DFT results

Within r2SCAN+rVV10, the francium zinc sulfide Fr₂ZnS₂ (Ibam, no. 72) is found to have an n-type DOS effective mass of 0.24 m₀, a conduction band effective density of states N_c at room temperature of 2.9e+18 cm^-3, an energy of the next conduction band above the lowest one of 1.43 eV, a hole mass of 3.0 m₀, a density of states effective mass of holes of 6.6 m₀ and a valence band effective density of states N_v at room temperature of 4.2e+20 cm^-3.
Within r2SCAN meta-GGA, α-KErW₂O₈ is found to have an n-type DOS effective mass of 6.3 m₀, a conduction band effective density of states N_c at room temperature of 4e+20 cm^-3, an energy of the next conduction band above the lowest one of 0.14 eV, a hole mass of 5.4 m₀, a density of states effective mass of holes of 8.6 m₀ and a valence band effective density of states N_v at room temperature of 6.4e+20 cm^-3.
Within r2SCAN+rVV10, RbCmS₄ (P4/nbm, no. 125) is found to have an n-type DOS effective mass of 3.0 m₀, a conduction band effective density of states N_c at room temperature of 1.3e+20 cm^-3, an energy separation to the next conduction band of the same spin of 0.20 eV, a hole mass of 0.66 m₀, a density of states effective mass of holes of 1.4 m₀ and a valence band effective density of states N_v at room temperature of 4.3e+19 cm^-3.
Within r2SCAN+rVV10, the calcium tin telluride Ca₃SnTe₄ (P4/mmm, no. 123) is found to have an n-type DOS effective mass of 0.49 m₀, a conduction band effective density of states N_c at room temperature of 8.6e+18 cm^-3, an energy of the next conduction band above the lowest one of 0.09 eV, a hole mass of 0.11 m₀, a density of states effective mass of holes of 0.57 m₀ and a valence band effective density of states N_v at room temperature of 1.1e+19 cm^-3.